Compound; Symmetry; System; Functional; Remark; Result
BaCd11; I4_1/amd, #141; r2SCAN-optimized geometry; LAK; -; "ρ₀λ product along a (constant mean free path approximation) 29.0 ×10⁻¹⁶ Ω m²; resistivity–mean free path product for transport along c, constant-λ approximation 35.1 ×10⁻¹⁶ Ω m²; ρλ product (constant mean free path, from the direction-averaged conductivity) 30.8 ×10⁻¹⁶ Ω m²"
YNi4Si; Cmmm, #65; with lattice parameters ordered a < b; DFT (r2SCAN); not checked against measurements; "ρ₀λ product along a (constant mean free path approximation) 14.9 ×10⁻¹⁶ Ω m²; ρ₀λ product along b (constant mean free path approximation) 9.54 ×10⁻¹⁶ Ω m²; resistivity–mean free path product for transport along c, constant-λ approximation 10.4 ×10⁻¹⁶ Ω m²; (ρ₀λ)_avg, average over transport directions, constant mean free path 11.2 ×10⁻¹⁶ Ω m²"
Li5Sn2; R-3m; r2SCAN structure; LAK; -; "ρ₀λ product along a (constant mean free path approximation) 23.6 ×10⁻¹⁶ Ω m²; resistivity–mean free path product for transport along c, constant-λ approximation 26.6 ×10⁻¹⁶ Ω m²; ρλ product (constant mean free path, from the direction-averaged conductivity) 24.5 ×10⁻¹⁶ Ω m²"
BaHg2Tl2; P4_2/mnm, #136; r2SCAN-optimized geometry; r²SCAN+SOC; -; "ρ₀λ product along a (constant mean free path approximation) 49.6 ×10⁻¹⁶ Ω m²; resistivity–mean free path product for transport along c, constant-λ approximation 24.4 ×10⁻¹⁶ Ω m²; ρλ product (constant mean free path, from the direction-averaged conductivity) 36.9 ×10⁻¹⁶ Ω m²"
Cu2TiAl; Fm-3m, #225; -; DFT (PBEsol); not checked against measurements; ρλ at constant λ 11.4 ×10⁻¹⁶ Ω m²
ScPtSi; Pnma, #62; r2SCAN-optimized geometry with lattice parameters b < a < c; DFT (r2SCAN); -; "ρ₀λ product along a (constant mean free path approximation) 25.2 ×10⁻¹⁶ Ω m²; ρ₀λ product along b (constant mean free path approximation) 10.2 ×10⁻¹⁶ Ω m²; resistivity–mean free path product for transport along c, constant-λ approximation 31.9 ×10⁻¹⁶ Ω m²; ρλ product (constant mean free path, from the direction-averaged conductivity) 17.7 ×10⁻¹⁶ Ω m²"
Ru4Al3B2; P4/mmm; r2SCAN structure; r²SCAN+SOC; -; "ρ₀λ product along a (constant mean free path approximation) 30.8 ×10⁻¹⁶ Ω m²; resistivity–mean free path product for transport along c, constant-λ approximation 14.3 ×10⁻¹⁶ Ω m²; ρλ product (constant mean free path, from the direction-averaged conductivity) 22.2 ×10⁻¹⁶ Ω m²"
VRh3; Pm-3m; -; TASK; not checked against measurements; ρλ at constant λ 8.84 ×10⁻¹⁶ Ω m²
famatinite-type Cu3AsSe4; -; r2SCAN-optimized geometry; LAK; -; "ρ₀λ product along a (constant mean free path approximation) 66.1 ×10⁻¹⁶ Ω m²; resistivity–mean free path product for transport along c, constant-λ approximation 76.6 ×10⁻¹⁶ Ω m²; ρλ product (constant mean free path, from the direction-averaged conductivity) 69.3 ×10⁻¹⁶ Ω m²"
Ba5Ga5Pb; P-6m2, #187; r2SCAN-optimized geometry; DFT (r2SCAN); -; "ρ₀λ product along a (constant mean free path approximation) 34.9 ×10⁻¹⁶ Ω m²; resistivity–mean free path product for transport along c, constant-λ approximation 43.6 ×10⁻¹⁶ Ω m²; ρλ product (constant mean free path, from the direction-averaged conductivity) 37.4 ×10⁻¹⁶ Ω m²"
NiP; Pbca, #61; r2SCAN-relaxed structure, a < c < b; DFT (PBEsol); -; "ρ₀λ product along a (constant mean free path approximation) 26.1 ×10⁻¹⁶ Ω m²; ρ₀λ product along b (constant mean free path approximation) 20.5 ×10⁻¹⁶ Ω m²; resistivity–mean free path product for transport along c, constant-λ approximation 26.0 ×10⁻¹⁶ Ω m²; ρλ product (constant mean free path, from the direction-averaged conductivity) 23.9 ×10⁻¹⁶ Ω m²"
K2Ni12As7; P-6; r2SCAN structure; DFT (PBEsol); -; "ρ₀λ product along a (constant mean free path approximation) 41.3 ×10⁻¹⁶ Ω m²; resistivity–mean free path product for transport along c, constant-λ approximation 10.5 ×10⁻¹⁶ Ω m²; ρλ product (constant mean free path, from the direction-averaged conductivity) 20.9 ×10⁻¹⁶ Ω m²"
LuCuSb2; P4/nmm, #129; r2SCAN-optimized geometry; DFT (PBEsol); -; "ρ₀λ product along a (constant mean free path approximation) 14.2 ×10⁻¹⁶ Ω m²; resistivity–mean free path product for transport along c, constant-λ approximation 37.4 ×10⁻¹⁶ Ω m²; ρλ product (constant mean free path, from the direction-averaged conductivity) 17.9 ×10⁻¹⁶ Ω m²"
Y2Pt; Pnma, #62; r2SCAN-optimized geometry with lattice parameters b < a < c; r²SCAN+SOC; -; "ρ₀λ product along a (constant mean free path approximation) 41.3 ×10⁻¹⁶ Ω m²; ρ₀λ product along b (constant mean free path approximation) 16.0 ×10⁻¹⁶ Ω m²; resistivity–mean free path product for transport along c, constant-λ approximation 30.0 ×10⁻¹⁶ Ω m²; ρλ product (constant mean free path, from the direction-averaged conductivity) 25.0 ×10⁻¹⁶ Ω m²"
Os; P6_3/mmc, #194; -; LAK; not checked against measurements; "ρ₀λ product along a (constant mean free path approximation) 6.82 ×10⁻¹⁶ Ω m²; resistivity–mean free path product for transport along c, constant-λ approximation 4.40 ×10⁻¹⁶ Ω m²; (ρ₀λ)_avg, average over transport directions, constant mean free path 5.76 ×10⁻¹⁶ Ω m²"
NiHg4; Im-3m; r2SCAN structure; DFT (PBEsol); -; ρλ at constant λ 24.7 ×10⁻¹⁶ Ω m²
Pt2Te3; R-3m, #166; r2SCAN-optimized geometry; LAK; without dispersion, so weakly bound layers or chains may lie too far apart; "ρ₀λ product along a (constant mean free path approximation) 23.9 ×10⁻¹⁶ Ω m²; resistivity–mean free path product for transport along c, constant-λ approximation 93.8 ×10⁻¹⁶ Ω m²; ρλ product (constant mean free path, from the direction-averaged conductivity) 31.9 ×10⁻¹⁶ Ω m²"
CaPd2P2; I4/mmm; -; DFT (r2SCAN); not checked against measurements; "ρ₀λ product along a (constant mean free path approximation) 16.3 ×10⁻¹⁶ Ω m²; resistivity–mean free path product for transport along c, constant-λ approximation 9.63 ×10⁻¹⁶ Ω m²; (ρ₀λ)_avg, average over transport directions, constant mean free path 13.2 ×10⁻¹⁶ Ω m²"
SrCo2Al9; P6/mmm; r2SCAN structure; r²SCAN+SOC; -; "ρ₀λ product along a (constant mean free path approximation) 43.5 ×10⁻¹⁶ Ω m²; resistivity–mean free path product for transport along c, constant-λ approximation 23.3 ×10⁻¹⁶ Ω m²; ρλ product (constant mean free path, from the direction-averaged conductivity) 33.7 ×10⁻¹⁶ Ω m²"
hexagonal Laves phase YOs2; -; r2SCAN-optimized geometry; DFT (PBEsol); -; "ρ₀λ product along a (constant mean free path approximation) 12.4 ×10⁻¹⁶ Ω m²; resistivity–mean free path product for transport along c, constant-λ approximation 7.52 ×10⁻¹⁶ Ω m²; ρλ product (constant mean free path, from the direction-averaged conductivity) 10.2 ×10⁻¹⁶ Ω m²"
Ag3BO3; R32, #155; r2SCAN-optimized geometry; DFT (r2SCAN); the lattice has imaginary phonons at 295 K in one or more functionals; "ρ₀λ product along a (constant mean free path approximation) 129 ×10⁻¹⁶ Ω m²; resistivity–mean free path product for transport along c, constant-λ approximation 115 ×10⁻¹⁶ Ω m²; ρλ product (constant mean free path, from the direction-averaged conductivity) 124 ×10⁻¹⁶ Ω m²"
Cs5Hg19; I4/m; r2SCAN structure; LAK; -; "ρ₀λ product along a (constant mean free path approximation) 37.3 ×10⁻¹⁶ Ω m²; resistivity–mean free path product for transport along c, constant-λ approximation 66.0 ×10⁻¹⁶ Ω m²; ρλ product (constant mean free path, from the direction-averaged conductivity) 43.6 ×10⁻¹⁶ Ω m²"
YCo2B2; I4/mmm, #139; -; DFT (PBEsol); not checked against measurements; "ρ₀λ product along a (constant mean free path approximation) 18.1 ×10⁻¹⁶ Ω m²; resistivity–mean free path product for transport along c, constant-λ approximation 9.20 ×10⁻¹⁶ Ω m²; (ρ₀λ)_avg, average over transport directions, constant mean free path 13.7 ×10⁻¹⁶ Ω m²"
CaPb3; Pm-3m, #221; r2SCAN-optimized geometry; hybrid DFT (HSE06); the lattice has imaginary phonons at 295 K in one or more functionals; ρλ at constant λ 22.6 ×10⁻¹⁶ Ω m²
Nb4NiSi; P4/mcc; r2SCAN structure; DFT (r2SCAN); -; "ρ₀λ product along a (constant mean free path approximation) 21.9 ×10⁻¹⁶ Ω m²; resistivity–mean free path product for transport along c, constant-λ approximation 10.4 ×10⁻¹⁶ Ω m²; ρλ product (constant mean free path, from the direction-averaged conductivity) 16.0 ×10⁻¹⁶ Ω m²"
perovskite Ti3AlC; -; r2SCAN-optimized geometry; hybrid DFT (HSE06); the lattice has imaginary phonons at 295 K in one or more functionals; ρλ at constant λ 16.7 ×10⁻¹⁶ Ω m²
HfPtAl; P-62c, #190; r2SCAN-optimized geometry; DFT (PBEsol); -; "ρ₀λ product along a (constant mean free path approximation) 53.9 ×10⁻¹⁶ Ω m²; resistivity–mean free path product for transport along c, constant-λ approximation 14.2 ×10⁻¹⁶ Ω m²; ρλ product (constant mean free path, from the direction-averaged conductivity) 27.9 ×10⁻¹⁶ Ω m²"
MgCuSn; F-43m, #216; -; DFT (PBEsol); not checked against measurements; ρλ at constant λ 10.6 ×10⁻¹⁶ Ω m²
HfV2H4; I4_1/a, #88; r2SCAN-optimized geometry; LAK; -; "ρ₀λ product along a (constant mean free path approximation) 12.9 ×10⁻¹⁶ Ω m²; resistivity–mean free path product for transport along c, constant-λ approximation 17.7 ×10⁻¹⁶ Ω m²; ρλ product (constant mean free path, from the direction-averaged conductivity) 14.2 ×10⁻¹⁶ Ω m²"
Na2In; C2221; r2SCAN structure, axes a < c < b; LAK; its Fermi surface is small, so slight doping could change this greatly; "ρ₀λ product along a (constant mean free path approximation) 219 ×10⁻¹⁶ Ω m²; ρ₀λ product along b (constant mean free path approximation) 250 ×10⁻¹⁶ Ω m²; resistivity–mean free path product for transport along c, constant-λ approximation 201 ×10⁻¹⁶ Ω m²; ρλ product (constant mean free path, from the direction-averaged conductivity) 221 ×10⁻¹⁶ Ω m²"
A15 Nb3Os; -; r2SCAN-optimized geometry; DFT (PBEsol); -; ρλ at constant λ 10.8 ×10⁻¹⁶ Ω m²
Al6Re; Cmcm, #63; -; LAK; not checked against measurements; "ρ₀λ product along a (constant mean free path approximation) 50.4 ×10⁻¹⁶ Ω m²; ρ₀λ product along b (constant mean free path approximation) 26.5 ×10⁻¹⁶ Ω m²; resistivity–mean free path product for transport along c, constant-λ approximation 21.7 ×10⁻¹⁶ Ω m²; (ρ₀λ)_avg, average over transport directions, constant mean free path 28.9 ×10⁻¹⁶ Ω m²"